According to LAK ΔSCF on r2SCAN geometries, a Ga atom (neighbours O at 1.91, 1.94, 1.95 and 2.01 Å; H at 1.65 Å; nearest metal In at 2.87 Å; 1.65 Å from the defect) at an O vacancy with one H 2.0 Å away (charge -1; as H on metal; the missing O was bonded to 1 In and 2 Ga; the metals nearest to the vacant site are In at 1.5 Å, Ga at 2.0 Å, Ga at 2.6 Å, Zn at 3.3 Å and Ga at 3.4 Å) in a-InGaZnO (In:Ga:Zn = 2:3:1) (remark: not checked against measurements; a learned potential made the glass; it may ionize in a larger cell; metals trap two of the electrons, and in HSE06 such forms are almost never as stable as charge +1; without the cell's charged background, about 0.2 eV higher per unit of positive charge) has a core-level Ga 2p binding-energy shift (relative to its element's mean in the defect-free film) of -0.71 eV.

According to optB88-vdW//rev-vdW-DF2, SiCl4 adsorbed on Si-terminated TaSi2(10-12) precovered with 6.5 CH3 per nm² (1.53 nm² cell) (remark: the same calculation in rev-vdW-DF2 missed its lab check on clean surfaces; the surface itself rearranges) has an adsorption energy (negative if bound) of -0.50 eV and a change in adsorption energy from the clean surface (positive if weaker) of 0.03 eV.

At the HSE06 ΔSCF on r2SCAN+rVV10 geometries level, a surface C atom (bonded to 3 Si, and to C of the adsorbate; level with the adsorbate-free surface's top heavy atom) beside intact adsorbed pyridine on bare 4H-SiC(11-20) (coverage 0.93 per nm²) shows a core-level C 1s binding energy (from the vacuum level of the adsorbate-free surface, calibrated to one measured line) of 288.53 eV and a core-level C 1s binding-energy shift (relative to the substrate's own line) of 0.64 eV.

According to ωB97M-V//ωB97X-D3(BJ), the gas-phase ion-pair formation e⁻ + NbCl5(SMe2) → NbCl5⁻ + Me2S⁺ + e⁻ (remark: not checked against measurements) has a thermochemical threshold energy at 0 K of 6.01 eV.

According to HSE06, cobalt substituting for lanthanum (Co(La)) in hexagonal La2O3 (No. 164) (charge -2, spin 1, about C1 symmetry, nucleus: Co with 3 O at 1.91 to 2.29 Å and 2 La at 3.08 to 3.10 Å, part of the defect and with the most spin) (remark: transition-metal guests' couplings missed their lab check; the orbital term is left out, and may be large) has a principal ⁵⁹Co hyperfine value (smallest in size) of -96.5 MHz, a principal ⁵⁹Co hyperfine value (middle in size) of -132 MHz, a principal ⁵⁹Co hyperfine value (largest in size) of -216 MHz and a core-polarization part of the isotropic ⁵⁹Co hyperfine coupling of -252 MHz.

At the harmonic transition-state theory on optB88-vdW//rev-vdW-DF2 level, the formation of Mo(NH3)P(PF3)* and PF3* from Mo(NH3)P(PF3)2* on the Mo/N-terminated (001) facet of β-phase Mo2N (remark: the same calculation in rev-vdW-DF2 missed its lab check on barriers; only an estimate, as no saddle converged) shows a log10 of the forward rate constant in s⁻¹ (200 °C) of 1.6, a log10 of the forward rate constant in s⁻¹ (300 °C) of 3.7, a log10 of the forward rate constant in s⁻¹ (400 °C) of 5.1 and a log10 of the backward rate constant in s⁻¹ (300 °C, per site at unit coverages) of 5.0.

According to r2SCAN, heavily sulfur-doped AlP (F-43m, 1.5×10²¹ dopant atoms/cm³ on 6.25% of the phosphorus sites) (periodically repeated neutral dopants, lattice constants fixed at the undoped r2SCAN values, no SOC) (remark: the same calculation in HSE06 missed its lab check) has a Fermi level above the valence band edge of 2.487 eV, an optical effective mass of the electrons of 0.455 m_e and a unscreened plasma energy of 2.15 eV.

According to rev-vdW-DF2, the band of the bend of CH bonded to two C and two W (mixed with the bend of CH bonded to two C and three W; the 4th highest in wavenumber of 5 such; one mode per cell) at the reacting site after the step RuCp2 → Ru(C5H5)* + C5H5* on uncovered (110) face of tungsten (1.1 nm² surface cell) (remark: such values missed their lab check in r2SCAN+rVV10; the product may have lower forms) has a harmonic wavenumber of 778 cm-1.

At the r2SCAN ΔSCF on r2SCAN+rVV10 geometries level, a surface O atom (bonded to H and 2 Al, and to Zr of the adsorbate; donating 2 H bonds to O; level with the adsorbate-free surface's top heavy atom; one of 3 alike) beside intact adsorbed Zr(OMe)4 on hydroxyl-terminated α-Al2O3(0001) at a bridging OH coverage of 15.3 nm⁻² (at a coverage of 0.73/nm²) (remark: its lab check passed, but had no case like this) shows a core-level O 1s binding energy (from the vacuum level of the adsorbate-free surface, calibrated to one measured line) of 535.77 eV, a core-level O 1s binding-energy shift (relative to the substrate's own line) of 1.53 eV, an initial-state part of the O 1s shift (relative to the substrate's own line) of 1.06 eV and a final-state (screening) part of the O 1s shift (relative to the substrate's own line) of 0.47 eV.

At the HSE06 level, interstitial oxygen next to interstitial oxygen (O(i)–O(i)) in InGaZnO4 (No. 10) (no cation disorder, net spin moment per supercell 1 μB in charge state -1 and 0 μB in charge state -2) (remark: one charge is never the lowest (negative U); the pair isn't bound at some charges; such values missed their lab check) shows a relaxation energy (charge -1, from the geometry of charge -2) of 1.07 eV, a Huang Rhys factor (charge -1, from the geometry of charge -2) of 31, an effective phonon energy (charge -1, along the -1/-2 configuration coordinate) of 30 meV, a relaxation energy (charge -2, from the geometry of charge -1) of 1.30 eV, a Huang Rhys factor (charge -2, from the geometry of charge -1) of 35 and an effective phonon energy (charge -2, along the -1/-2 configuration coordinate) of 33 meV.

At the PBE0-D3(BJ)//ωB97X-D3(BJ) level, the reactant-side complex (gas-phase insertion, SiHCl3 + GeH2 → GeH2ClSiHCl2) (singlet state) (remark: not checked against measurements) shows an enthalpy at 298 K relative to the separated reactants of -33.4 kJ/mol.

At the r2SCAN on r2SCAN+rVV10 geometries level, the adsorbed product of the step WF5* → WF4* + F* (earlier: WF6 dissociates at its bond to F) on uncovered (0001) face of cobalt (at a coverage of 1.19/nm²) (remark: the product may have lower forms) shows a work function with the adsorbate of 5.42 eV.

At the HSE06 ΔSCF on r2SCAN+rVV10 geometries level, a surface Zn atom (bonded to H and 3 O; 1.0 Å below the adsorbate-free surface's top heavy atom) beside reacted SiH4 (split into SiH3 (on O) and H (on Zn)) on (0001)-oriented wurtzite-phase ZnO, surface-hydroxylated to 5.6 bridging OH groups/nm² (at a coverage of 0.92/nm²) (remark: its lab check passed, but had no case like this; the slab has an unscreened polarization field; the slab's own field lowers the top's lines by roughly 0.2 eV against the substrate's; other products may be lower) shows a core-level Zn 2p3/2 binding-energy shift (relative to the substrate's own line) of -0.13 eV.

According to optB88-vdW//rev-vdW-DF2, the reaction Mo(PF3)* → Mo* + PF3* on Si-terminated hexagonal MoSi2(10-11) (remark: this method puts whole depositions too far uphill) has a reaction energy (each species adsorbed separately) of 0.17 eV.

At the DD-PBE0 on HSE06 geometries level, calcium substituting for gallium next to beryllium substituting for gallium (Ca(Ga)–Be(Ga)) in monoclinic Ga2O3 (charge -1, spin 1/2, on the Ga site with 4 O at a mean 1.84 Å and the Ga site with 6 O at a mean 2.00 Å, about C1 symmetry, nucleus: Ga with 6 O at 1.92 to 2.06 Å, 2.06 Å from the atom with the most spin) (remark: the isotropic part lacks core polarization) shows an isotropic ⁶⁹Ga hyperfine coupling a of -47.6 MHz and an axial ⁶⁹Ga hyperfine coupling b (A∥ = a + 2b) of 0.43 MHz.

At the r2SCAN ΔSCF on r2SCAN+rVV10 geometries level, a surface Ga atom (bonded to 3 N, and to F of the adsorbate; 0.2 Å above the adsorbate-free surface's top heavy atom; one of 3 alike) beside reacted NF3 (split into N2 (with N from the slab, on Ga) and 3 × F (on Ga)) on bare GaN(10-10) (coverage 1.01 per nm²) (remark: its lab check passed, but had no case like this; its calibration, in a metal, may not carry over; other products may be lower) shows a core-level Ga 2p3/2 binding energy (from the vacuum level of the adsorbate-free surface, calibrated to one measured line) of 1122.39 eV.